According to optB88-vdW//rev-vdW-DF2, H adatom on Si-terminated TaSi2(10-12) at an Si precoverage of 11.8 nm⁻² (1.53 nm² surface supercell) (remark: the same calculation in rev-vdW-DF2 missed its lab check on clean surfaces) has a formation energy relative to H2(g) of -0.60 eV and a change in adsorption energy relative to the clean surface (positive = weaker binding) of -0.27 eV. According to r2SCAN+rVV10//rev-vdW-DF2, (CH3)3CNH2* → CH3C(CH2)(CH3)NH2* + H* on Rh(111) already carrying 3.0 × 10¹⁴ PF3/cm² (1.01 nm² surface supercell) (remark: the same calculation in rev-vdW-DF2 missed its lab check on clean surfaces' barriers; the slab's lower magnetic state isn't used) has a reaction barrier measured from the adsorbed reactant of 0.79 eV and a change in apparent activation energy relative to the clean surface, both measured from the gas phase of -0.06 eV. At the binary-encounter-Bethe (BEB) theory on G0W0 levels//ωB97X-D3(BJ) level, gaseous AlMe2(nPr) (name: dimethyl(propyl)aluminium) (remark: not checked against measurements) shows a total EI cross section (10 eV) of 0.0750 Å², a total EI cross section (12 eV) of 0.673 Å², a total EI cross section (15 eV) of 2.82 Å², a total EI cross section (20 eV) of 7.46 Å², a total EI cross section (30 eV) of 13.8 Å² and a total EI cross section (50 eV) of 18.4 Å². At the r²SCAN level, V_O + H near the interface of a-ZrO2 on a-Al2O3 (z = 5.4 Å into amorphous ZrO2, with z = 0 at interface 1) (remark: one site in one model; shallow levels aren't counted; the passivant doesn't stay bonded at the defect; includes a wider rearrangement of the stack; its depth differs with its charge) shows a stable defect charge at EF − EV = 0, with EV that of a-ZrO2 of 3 e and a stable charge state at the CBM of amorphous ZrO2 of -1 e. At the r²SCAN level, vacancy-mediated Os diffusion in RhSi in Pnma, no. 62 (at a Rh lattice site with a paired Rh vacancy, cell axes ordered b < a < c) shows a QTAIM charge of Os in the ground-state configuration of -1.26 e, an Os magnetic moment in the lowest-energy configuration of 0 μ_B, a relaxation volume in the lowest-energy state of -3.2 Å^3, a closest Os-Si contact in the lowest-energy structure of 2.40 angstrom and a closest Os-Rh contact in the lowest-energy structure of 2.93 angstrom. At the HSE06-D3(BJ)//r2SCAN+rVV10 level, the etch step (*Si)2(*SiCl)SnCl + Cl(g) → Sn-Cl-Si, with the radical bridging the two atoms whose bond has parted (Cl• breaking the Sn-Si back bond, from the Sn side; Sn in place of the reacting Si atom) on Si(100)-(2×1):Cl with one Cl on each dimer atom (surface unit cell of 1.18 nm²) (remark: this method missed its lab check on barriers; a barrierless path may exist; its electronic state is in doubt; other bonds change too; semilocal DFT tends to lower or remove radicals' barriers; the saddle may be that of another motion; without the halogen atom's spin-orbit coupling) shows a transition state energy with respect to the separated reactants of -0.17 eV. At the PBEsol on r2SCAN geometries level, Cd at the Ta position (Cd_Ta) in Ta2N in P-31m, no. 162 (chemical-potential range limited by precipitation of the pure elements or by vacancies forming spontaneously, without other compounds as competing phases) (remark: not checked against measurements) shows a Cd impurity formation energy in the Ta-rich limit, referenced to bulk Cd of 3.34 eV and a Cd impurity formation energy in the N-rich limit, referenced to bulk Cd of 1.76 eV. According to rev-vdW-DF2, an ordered monolayer of the aminosilane C22H49NSi (O-H* + R-SiMe2(NMe2) → O-SiMe2R* + HNMe2, R = octadecyl) on α-quartz SiO2(10-10) with 7.6 vicinal silanols per nm² (2.55 molecules/nm², 2 per cell) (remark: not checked against measurements) has an energy of reaction per attached molecule starting from the unfunctionalised substrate and the gas (negative if downhill) of -1.91 eV and a reaction energy per unit area relative to the uncoated surface and gas-phase molecules (negative = favorable) of -4.9 eV/nm². At the TASK level, oxygen vacancy near the a-HfO2/a-Al2O3 interface (d = 0.9 Å from interface 1 into a-HfO2, first shell 1 Al / 2 Hf) (remark: one site in one model; a metastable level in HSE06; the defect moves or rebonds away from this site; a nearby site is lower; a lower state of another sort isn't counted; not converged with the cell's size; a lower structure may be missing; the same calculation in HSE06 missed its lab check) shows a +2/+1 trap level above the valence band edge of amorphous HfO2 of 4.73 eV. According to PBEsol, the band of the Mo-O stretch of O bonded to Mo (one mode per cell) at the reacting site after the step MoO2Cl2 → MoO2Cl* + Cl* on bare monoclinic WO3(001) (1.1 nm² cell) (remark: such values missed their lab check in r2SCAN+rVV10; the product may have lower forms) has a vibrational frequency in the harmonic approximation of 1016 1/cm. According to r2SCAN+rVV10, Y,H-codoped polar orthorhombic ZrO2 (Pca2₁) with Y on 6.25% of cation sites and H on 3.12% of anion sites (σ = 0, Zr30Y2O62H2 SQS (one configuration), homogeneous P reversal through P4_2/nmc) has an average relative displacement of anions and cations on polarization reversal of 0.551 angstrom and a path-averaged effective charge of an anion of -1.90 e. According to HSE06 on r2SCAN geometries, an In atom (bonded to 6 O at 2.05 to 2.51 Å) in amorphous In-Ga mixed oxide with a molar In-to-Ga ratio of 1:2 (defect-free, melt-quenched sample 3) (remark: such values missed their lab check, which had only other elements; a learned potential made the glass) has a quadrupole coupling constant C_Q of ¹¹⁵In of 358 MHz. At the ωB97M-V/SMD//B3LYP-D4 level, HF-induced cleavage of the Sn-O bond in the Sn(OH)3-OZn(OH)(H2O)2 cluster model of an In, Ga, Zn or Sn oxide (e.g. IGZO or ITO), in aqueous solution (with 3 extra explicit water molecules and 1 M etchant, route where the new group first attaches to the metal) (remark: this method missed its lab check; includes the metal's uptake of water; the metal may hold too few waters; forms with a further bridge, which can be much lower, were left out) shows an Eel(intermediate) − Eel(separated reactants) with the bond intact and a new non-H2O ligand on the metal of -205.8 kJ/mol, an Eel(TS2, Sn–O cleavage) − Eel(separated reactants) of -143.9 kJ/mol and an E_elec(PC) rel. to isolated reactants of -170.5 kJ/mol. At the HSE06 level, Ir at the Mg position (Ir_Mg) in ordered Mg0.75Cd0.25Te in P-43m, no. 215 (alloy with an ordered atomic arrangement) shows a nearest-neighbour distance dNN of Ir (neighbour: Te), charge +2 of 2.53 angstrom, an Ir off-site displacement, q = +2 of 0.10 angstrom, a nearest-neighbour distance dNN of Ir (neighbour: Te), charge +1 of 2.59 angstrom and an Ir off-site displacement, q = +1 of 0.02 angstrom. According to r2SCAN+rVV10, the TMIn precursor adsorbed on a bare (110)-oriented GaP substrate (coverage 0.80 per nm², reacted: split into InC2H6 (on P) and CH3 (on Ga), 1 In-C bond opened) (remark: this method missed its lab check; other products may be lower) has an adsorption energy with surface reaction, referenced to the gas-phase molecule (exothermic negative) of -1.97 eV. At the HSE06 level, C at the B position next to Si at the B position (C_B–Si_B) in BN in F-43m, no. 216 (charge +1, spin 1/2, about Cs symmetry, nucleus: B with 4 N at 1.55 to 1.61 Å, 2.58 Å from the atom with the most spin, mean of 2 alike) (remark: this charge is never the stable one; in a test radical the isotropic part was over 25% off the all-electron value) shows a principal ¹¹B hyperfine coupling constant of smallest magnitude of 2.72 MHz, an intermediate-magnitude principal value of A(¹¹B) of 3.38 MHz, a ¹¹B principal hyperfine component Azz (largest in magnitude) of 6.72 MHz and a core-polarization correction to the ¹¹B Fermi-contact hyperfine coupling of -0.84 MHz. According to HSE06 on r2SCAN geometries, P-site-doped BP (F-43m) with 6.7×10²⁰ S atoms per cm³ (1.56% of that sublattice) (periodically repeated neutral dopants, lattice constants fixed at the undoped r2SCAN values, no SOC) (remark: this method missed its lab check) has a calculated bandgap shift of the undoped host with the same number of added electrons and a uniform compensating background of -0.021 eV, an electron optical mass in the jellium-doped pure host at equal carrier density of 0.368 m_0 and an unscreened Drude plasma energy with the dopants replaced by jellium at the same free-electron density of 1.58 eV. At the DD-PBE0 on HSE06 geometries level, Ta at the Hf position next to a vacancy on the O sublattice (Ta_Hf–V_O) in ordered Hf0.5Zr0.5O2 in Pc, no. 7 (polar orthorhombic phase, Hf and Zr in alternate (001) planes, charge -2, spin 1/2, on the O site with 1 Hf and 2 Zr at a mean 2.11 Å, about C1 symmetry, nucleus: Zr with 6 O at 2.03 to 2.31 Å, 3.06 Å from the atom with the most spin) shows a Voronoi spin population of the atom of 0.077 electrons. At the ωB97M-V without VV10//ωB97X-D3(BJ) level, gaseous Pt(CO)3(SMe2) (name: tricarbonyl(dimethyl sulfide)platinum) shows a permanent dipole moment of 4.29 D. According to r2SCAN+rVV10, the band of the bend of OH bonded to Ga and In (mixed with the bend of OH bonded to two Zn; the 3rd highest in wavenumber of 4 such; one mode per cell) at the reacting site before the step O-H* + O-WF5* → (O)2WF4* + HF (earlier: WF6 binds at O-H and loses F as HF) on amorphous InGaZnO4 with a surface OH density of 6.9 nm⁻² (1.2 nm² supercell) (remark: not checked against measurements; one small patch, and a learned potential made the glass) has an infrared intensity I⊥ (per cell, field perpendicular to the surface plane) of 0.6 km/mol. At the r2SCAN+rVV10 level, wurtzite AlN alloyed with Ca and Si at 16.7% and 16.7% of the cation sites, respectively (Al32Ca8Si8N48 SQS (one configuration), (0001) film strained biaxially by 0%, homogeneous +P to -P or reverse switching through the layered hexagonal structure) shows an average relative displacement of anions and cations on polarization reversal of 1.180 angstrom and a path-averaged effective charge of an anion of -3.00 e. According to rev-vdW-DF2, the dissociation step SiH3CH3(ad) → CH3(ad) + SiH3(ad) on Ni/Si-terminated NiSi(111) precovered with 2.6 × 10¹⁴ Si atoms/cm² (1.16 nm² surface supercell) (remark: this method missed its lab check on clean surfaces' barriers; the clean surface was searched harder than the layer; it binds differently on the clean surface) has a change in apparent activation energy relative to the clean surface, both measured from the gas phase of 0.17 eV. According to HSE06 ΔSCF on r2SCAN geometries, a vacancy on the O sublattice next to H in an interstitial position (V_O–H_i) in rock-salt MgO (charge +1, atom: O with 6 Mg at 2.08 to 2.14 Å, 2.9 Å from the defect) (remark: such values missed their lab check; the H fills the vacancy) has an EB(O 1s) − EB(O 1s, perfect crystal) of 0.45 eV. At the rev-vdW-DF2 level, CF3C(O)CHC(CF2)OH on η2-CuAl(001), Al/Cu termination, axes chosen so that b < c < a (remark: some starts fell apart, so it may be short-lived) shows a shortest O–Al bond length between adsorbate and surface of 1.86 angstrom, a shortest C–Al bond length between adsorbate and surface of 2.10 angstrom, a longest O–C bond in the adsorbed species of 1.50 angstrom, a longest C-C bond length in the adsorbate of 1.54 angstrom and a longest C–F bond in the adsorbed species of 1.41 angstrom. According to rev-vdW-DF2, Ag substituting for one Si atom at a depth of 2.3 Å in Mo/Si-terminated tetragonal MoSi2(110) has a Δz of Ag from the topmost clean-surface atoms (positive outward) of -2.17 angstrom, an off-site relaxation distance of silver of 0.10 angstrom, a d_min(Ag–Si) of 2.56 angstrom, a d_min(Ag–Mo) of 2.72 angstrom, a Bader charge on Ag of -0.43 e and a largest host-lattice atomic displacement u_max of 0.27 angstrom. At the ωB97X-D3(BJ) level, an intermediate of the gas-phase ligand exchange Ru(EtCp)(dmpd) + AlCl3 → Ru(dmpd)Cl + Al(EtCp)Cl2 (singlet, with both the old and the new bonds; dmpd: 2,4-dimethylpentadienyl) shows an entropy change from the isolated reactants at 298 K and 1 bar of -188.2 J/(mol K), a ruthenium–chlorine interatomic distance for the additional bond joining the reactants of 2.60 angstrom, a Mayer bond index of the additional Ru–Cl bond joining the two reactants of 0.38 and a Hirshfeld charge of the first reactant fragment of 0.17 e. According to r²SCAN, Mo at the W position next to H in an interstitial position (Mo_W–H_i) in 2H-WS2 (2H, expt. lattice, -1 charge state) (remark: such values missed their lab check, which had only other elements) has an initial-state ΔBE(S 2p) vs. defect-free crystal (single atom at r = 0.6 Å from defect center) of -0.18 eV, an initial-state W 4f core-level binding-energy shift relative to the perfect crystal, averaged over 2 atoms 2.3 Å from the defect center of -0.49 eV, an initial-state ΔBE(S 2p) vs. defect-free crystal (single atom at r = 2.8 Å from defect center) of -0.52 eV, an initial-state S 2p core-level binding-energy shift relative to the perfect crystal, averaged over 2 atoms 2.9 Å from the defect center of -0.54 eV, an initial-state S 2p core-level binding-energy shift relative to the perfect crystal, averaged over 2 atoms 3.4 Å from the defect center of -0.33 eV and an initial-state S 2p core-level binding-energy shift relative to the perfect crystal, averaged over 2 atoms 3.9 Å from the defect center of -0.18 eV. At the r²SCAN level, Si_Ga near the a-HfO2/a-InGa3Zn2O8 interface (0.6 Å from interface 2 in a-InGa3Zn2O8, coordinated by 4 O) (remark: one site in one model; shallow levels aren't counted) shows a stable charge state q for any EF in the a-InGa3Zn2O8 gap of 1 e. According to r2SCAN+rVV10, La at the Pb position (La_Pb) in galena (PbS) has a Bader charge of the La atom in charge state +1 of 1.90 e. According to optB88-vdW//rev-vdW-DF2, the reaction Ir(cod)(Cp)* → Ir(cyclo[CCH2CH2CHCHCH2CH2CH])(Cp)* + H* on Ir(211) precovered with 1.6 (Cp) per nm² (1.82 nm² cell, cod: 1,5-cyclooctadiene) (remark: the same calculation in rev-vdW-DF2 missed its lab check on clean surfaces' barriers; the barrier may be far too high, as the path may not begin at the reactant's lowest pose; the clean surface was searched harder than the layer) has a change in apparent activation energy relative to the clean surface, both measured from the gas phase of 0.63 eV. According to r²SCAN, an O atom (bonded to 3 In and 2 Zn at 2.09 to 2.38 Å) in amorphous In-Ga-Zn oxide (In:Ga:Zn = 2:1:3) (defect-free, quenched sample 6) (remark: such values missed their lab check; a learned potential made the glass) has a nuclear quadrupole coupling constant C_Q of ¹⁷O of -2.40 MHz and an asymmetry parameter of the nuclear quadrupole interaction of 0.72. At the PBEsol (partly with r2SCAN force constants) + T-matrix and Boltzmann transport level, Co at the Al position (Co_Al) in wurtzite AlN in P63mc, no. 186 (defect conc. 1E20/cm3, q = +1, 5 unpaired e⁻, directional avg., excl. free-carrier scattering) (remark: the same calculation in r2SCAN missed its lab check on dopants that give free carriers; the defect's scattering is probably a little low; leaves out scattering by the defect's spin or reorientation) shows a relative lowering of the 300 K lattice thermal conductivity of 46 % and a 300 K thermal resistivity rise due to defects of 2.7 m K/kW.